Task: estimate the ωB97M-V//r2SCAN+rVV10 result for the reaction OH* + BuNH2 → C4H10N* + H2O (BuNH2 = butylamine) on amorphous SiO2 with 4.1 OH per nm² (1.45 nm² cell) (remark: not checked against measurements; one patch of a glass that a learned potential made; the slab has a lower form).
Answer: reaction energy between isolated reactants and isolated products 0.23 eV and ΔE, separated reactants → separated products, annealed surface 0.10 eV

Task: estimate the optB88-vdW//rev-vdW-DF2 result for the H-transfer step from adsorbed CH$_3$CCCCH$_2$ to the Mo(110) surface, CH$_3$CCCCH$_2$* → CH$_3$CCCCH* + H* (remark: not checked against measurements).
Answer: energy of reaction with all species adsorbed separately -0.63 eV

Task: estimate the optB88-vdW//rev-vdW-DF2 result for NH$_2$(ads) → NH(ads) + H(ads) on Ru(0001) with a preadsorbed NH density of 9.8 nm⁻² (1.02 nm² cell) (remark: not checked against measurements; the layer rearranges into a higher form than its reference, and a lower one may exist).
Answer: energy of reaction with all species adsorbed separately 0.17 eV

Q: What does optB88-vdW//rev-vdW-DF2 give for the reaction CH2C* → CH2* + C* on Rh(211) (remark: not checked against measurements)?
A: The energy of reaction with all species adsorbed separately is 0.05 eV.

Q: What does r2SCAN+rVV10//rev-vdW-DF2 give for the elementary step CoCl$_2$* → CoCl* + Cl* at the Co/Si-terminated (100) surface of CoSi (remark: this method puts whole depositions too far uphill; the energy of spin polarization is rev-vdW-DF2's; the slab's lower magnetic state isn't used)?
A: The energy of reaction with all species adsorbed separately is 0.59 eV.

Task: estimate the rev-vdW-DF2 result for the elementary step AlBrI$_3$* → AlI$_3$* + Br* at the Al/Sc-terminated (111) surface of Al$_3$Sc (remark: this method puts whole depositions too far uphill).
Answer: energy of reaction with all species adsorbed separately -0.89 eV

Task: estimate the r2SCAN+rVV10//rev-vdW-DF2 result for the elementary step MoOCl$_3$* → MoCl$_3$* + O* on β-Mo$_2$N(001) (Mo/N termination) (remark: this method puts whole depositions too far uphill).
Answer: energy of reaction with all species adsorbed separately 1.00 eV

Q: What does r2SCAN+rVV10//rev-vdW-DF2 give for the surface reaction CH$_3$C(CH$_3$)O(ads) + O(ads) → CH$_3$C(CH$_2$)O(ads) + OH(ads) on Cu(111) (remark: not checked against measurements)?
A: The energy of reaction with all species adsorbed separately is -0.54 eV.

Task: estimate the HSE06-D3(BJ)//r2SCAN+rVV10 result for the reaction Cl* + GeH4 → H* + GeH3Cl on Si(100)-(2×1) with Cl-Si-Si-Cl surface dimers (one Cl per dimer atom) (1.18 nm² cell) (remark: not checked against measurements).
Answer: reaction energy from the separated reactants to the adsorbed products 0.19 eV and reaction energy between isolated reactants and isolated products 0.27 eV

Q: What does r2SCAN+rVV10//rev-vdW-DF2 give for the surface reaction acac(ads) → CH$_3$C(O)CC(CH$_3$)O(ads) + H(ads) on Ir(111) (acac: acetylacetonate) (remark: not checked against measurements)?
A: The energy of reaction with all species adsorbed separately is -0.48 eV.

Q: What does rev-vdW-DF2 give for the splitting of surface-bound AlH into adsorbed aluminum and hydrogen atoms on W(110) (remark: this method puts whole depositions too far uphill)?
A: The energy of reaction with all species adsorbed separately is -0.34 eV.

Q: What does optB88-vdW//r2SCAN+rVV10 give for the reaction Mo(MeCp)(CO)2(NO) → Mo(MeCp)(CO)(NO)* + CO (Mo(MeCp)(CO)2(NO) = dicarbonyl(methylcyclopentadienyl)(nitrosyl)molybdenum) at a full inhibitor layer of (dimethylamino)trimethylsilane (bound by SiMe3(NMe2) + H* → SiC3H9* + C2H7N; 2.7 per nm²) on a-Al$_2$O$_3$ with an OH site density of 7.2 sites/nm² (1.11 nm² cell) (remark: not checked against measurements; one patch of a glass that a learned potential made; the slab has a lower form)?
A: The reaction energy from the separated reactants to the adsorbed products is 1.43 eV and the reaction energy between isolated reactants and isolated products is 1.06 eV.

Q: What does PBE0-D3(BJ) on r2SCAN+rVV10 geometries give for the reaction P-O + H2 → P-H + H-O of one molecule with one P-O bond in BPSG dielectric containing three boron and two phosphorus atoms per 14 silicon atoms (represented by Si$_{28}$B$_6$P$_4$O$_{75}$) (at one 1.56 Å bond picked for a low transition state, with the attacked P bonded to 4 O, and the leaving O to 1 P and 1 Si at an angle of 152° to the bond) (remark: the same calculation in r2SCAN+rVV10 missed its lab check on reaction energies; the glass is a bond-switching model; other bonds change too)?
A: The ΔE$_{rxn}$ (vs. free molecule + empty glass, negative = favourable) is 0.43 eV.

Task: estimate the optB88-vdW//rev-vdW-DF2 result for dissociation of adsorbed CHOH into adsorbed HCO and an adsorbed H atom on Si-terminated PtSi(011) (axes b < a < c) (remark: not checked against measurements).
Answer: energy of reaction with all species adsorbed separately -0.72 eV

Q: What does r2SCAN+rVV10//rev-vdW-DF2 give for the elementary step Ti(N(CH3)2)2Cl2* + AlCl3* → Ti(N(CH3)2)2Cl* + AlCl4* over the Al-terminated (110) surface of Al3Ti (remark: this method puts whole depositions too far uphill)?
A: The energy of reaction with all species adsorbed separately is 0.52 eV.

Q: What does optB88-vdW//rev-vdW-DF2 give for the PH$_2$* → PH* + H* step on the Si-terminated RhSi(011) slab (MnP prototype, axes b < a < c) (remark: not checked against measurements)?
A: The energy of reaction with all species adsorbed separately is -0.21 eV.

Q: What does optB88-vdW//rev-vdW-DF2 give for Al(C2H5)3I(ads) + TiI3(ads) → Al(C2H5)2I(ads) + Ti(C2H5)I3(ads) on Al-terminated γ-TiAl(110) (remark: this method puts whole depositions too far uphill)?
A: The energy of reaction with all species adsorbed separately is -0.39 eV.

Q: What does optB88-vdW//rev-vdW-DF2 give for SiCl$_3$OCH(CH$_3$)$_2$(a) → SiCl$_2$OCH(CH$_3$)$_2$(a) + Cl(a) on the Si-terminated (111) face of TiSi$_2$, Strukturbericht C54 (remark: not checked against measurements)?
A: The energy of reaction with all species adsorbed separately is -0.66 eV.

Q: What does r2SCAN+rVV10//rev-vdW-DF2 give for the elementary step Co(C$_2$H$_5$)Cl* + H* → CoCl* + C$_2$H$_6$* on Al/Co-terminated CoAl(110) (remark: this method puts whole depositions too far uphill; the energy of spin polarization is rev-vdW-DF2's; the program warned about an electronic state; the slab's lower magnetic state isn't used)?
A: The energy of reaction with all species adsorbed separately is 0.13 eV.

Task: estimate the optB88-vdW//rev-vdW-DF2 result for the Langmuir–Hinshelwood step Al(N(CH$_3$)$_2$)* + H* → Al* + HN(CH$_3$)$_2$* on NiAl(110) (Al/Ni termination) (remark: this method puts whole depositions too far uphill).
Answer: energy of reaction with all species adsorbed separately 0.58 eV

Task: estimate the rev-vdW-DF2 result for the elementary step SiH$_3$Cl* → SiH$_2$Cl* + H* at the Co/Si-terminated (110) surface of CoSi$_2$ (remark: not checked against measurements).
Answer: energy of reaction with all species adsorbed separately -0.92 eV

Task: estimate the optB88-vdW//rev-vdW-DF2 result for cyclo[CH(SiI$_2$)CHCHCHCH]* → cyclo[CH(SiI)CHCHCHCH]* + I* on Ni-terminated δ-Ni$_2$Si(100) (axes b < a < c) (remark: not checked against measurements).
Answer: energy of reaction with all species adsorbed separately -0.27 eV

Task: estimate the RPBE//r2SCAN+rVV10 result for the ligand transfer O* + Hhfac → O-H* + hfac*, which hands hfac to a top Co atom (originally bonded to 5 O) on bare CoO(100) (1.42 nm² cell) (remark: not checked against measurements; a structure isn't fully relaxed).
Answer: reaction energy from the separated reactants to the product 0.39 eV

Q: What does rev-vdW-DF2 give for the Cl-transfer step from adsorbed BCl$_2$ to the Ni(111) surface, BCl$_2$* → BCl* + Cl* (remark: not checked against measurements)?
A: The energy of reaction with all species adsorbed separately is -0.95 eV.